Simulation summary

When a substitutional Bi impurity paired with an interstitial H atom in alpha-germanium (C_3v configuration in the 0 charge state, lattice constants fixed at measured values) is calculated with r2SCAN (remark: the cell may be too small), the H–Ge bond length at the defect (64-site supercell, single k-point) is 1.577 Å and the total spin moment m_spin is 0 Bohr magnetons.